formula	symmetry	method	remark	energy of mixing from InAlS2 and InAlSe2 in the C2/m structure [meV/atom]
Al2In2Se3S	Cm	GGA-PBEsol	doubtful: the cell and its end members may not have kept one structure	6.520